First-principles data

MACE-MPA-0 (machine-learned potential) run on tetragonal YMn2B2 [I4/mmm, tetragonal], aluminum replacing boron, 1 of 10 replaced finished: energy of substitution = 1.18 eV